Crystal & System & Functional & Remark & Normal-component kinetic energy of the leaving fragment at 14.26 fs [eV] & Normal-component kinetic energy of the leaving fragment at 26.52 fs [eV] & Normal-component kinetic energy of the leaving fragment at 42.92 fs [eV] & Normal-component kinetic energy of the leaving fragment at 66.58 fs [eV] & Normal-component kinetic energy of the leaving fragment at 95.23 fs [eV] & Normal-component kinetic energy of the leaving fragment at 133.89 fs [eV] \\
\hline
a-HfO2 with OH at 6.7 per nm², then fluorine-substituted (F for OH, 6.7 per nm²) & recoil ejection of HfF from the surface, single-trajectory MD, 16.91 eV recoil of the whole HfF group along the outward surface normal, 2 Hf-O and 3 Hf-F bonds to the surface, Hf 1.90 Å below the highest atom, 1.19 nm² cell, 0 K, departing fragment including ligands taken along by the kicked atoms and excluding any that broke off & r2SCAN molecular dynamics & a learned potential made the glass & 14.98 & 11.77 & 7.42 & 3.77 & 1.84 & 1.76 \\